{"compound": "KAgCdS2", "space_group": "P2/c", "method": "r2SCAN+rVV10", "cell volume per atom [Å³ per atom]": 25.5}